DFT results

r²SCAN+D3(BJ) predicts that tetragonal ordered AlP₀.₅Sb₀.₅ [P4/mmm, no. 123] (at a pressure of 1.5 GPa) has a near-Fermi-level density of states (DOS, window half-width ≈ 0.2 eV) of 0.459 states/eV per atom.

PET-MAD-S 1.6 (machine-learned potential) gives monoclinic ordered In₀.₅Ga₀.₅As₀.₇₅Sb₀.₂₅ [Pm, no. 6] a θD from elastic constants of 253.7 K.

GFN1-xTB (tight binding) predicts that orthorhombic ordered AlSb₀.₂₅As₀.₇₅ [Amm2, no. 38] has a lowest ω_opt(Γ) (< 0 if imaginary) of -37.68 1/cm.

DFT (PBEsol) gives rhombohedral YGaN₂ [R3̄m, no. 166] a formation energy from the elements of -0.94 eV/atom.

SCAN gives tetragonal MgGeO₂ [P4mm, no. 99] (remark: doubtful) a hole effective mass mh* harmonically averaged over directions of 1.852 m_e.

GW (G₀W₀@PBE) predicts that WZ AlAs (+3% (0001) biaxial strain) has a computed band gap of 1.83 eV. As measured, unstrained AlAs (F-43m) has a band gap of 2.2 eV (298 K).

DFT (PBE) gives CuPt-type GaAs₀.₅Sb₀.₅ (remark: doubtful) a density of 5.175 g/cm^3.

SCAN predicts that BaCaZr2O6 [I-42m] has a computed direct gap Eg,dir of 4.274 eV.

LAK gives Sc3AlN4 [R-3m] (-0.5% uniaxial strain along [11-20]) (remark: doubtful) an electron effective mass m* of 0.34 m_e.

PW91 predicts that L21 Ni₂CuSn has a near-Fermi-level density of states (DOS, window half-width ≈ 0.2 eV) of 0.524 states/eV per atom and an avg. Fermi velocity vF of 6.411 10⁵ m/s.

HSE06@PBE gives a freestanding sheet of SnBiSbTe₄ a VBM depth below vacuum of 5.14 eV.

DFT (PBE) predicts that rhombohedral ScGaO₃ [R32, no. 155] (at a pressure of 16 GPa) has a length of lattice vector a of 5.102 Å, a unit-cell edge length c of 13.65 Å, a density of 5.265 g/cm^3, a ⟨dNN⟩ of 1.966 Å, a shortest O nearest-neighbour distance of 1.937 Å and a first-shell O bond distance (max.) of 2.174 Å.

MACE-MPA-0 (machine-learned potential) predicts that trigonal In₅AlP₄As₂ [P3m1, no. 156] (-1% (0001) biaxial strain) has an elastic strain energy of 2.269 meV atom⁻¹ and a mean in-plane stress σ∥ (positive = tensile) of -1.391 GPa.

SCAN predicts that cubic NbC (remark: without LO-TO splitting) has a highest phonon wavenumber at q = 0 (without LO–TO splitting) of 520 1/cm. Experimentally, NbC (Fm-3m) has a zone-centre TO phonon of 17 THz (zone-centre optical mode, TO and LO not distinguished).

DFT (PBEsol) gives trigonal MgHg₃Zn₂O₆ [P3m1, no. 156] a computed band gap of 0.00 eV.

MACE-MPA-0+D3(BJ) (machine-learned potential) gives monoclinic ordered Ge₀.₅Si₀.₅O₂ [P2₁, no. 4] a formation energy from the elements of -2.40 eV/atom.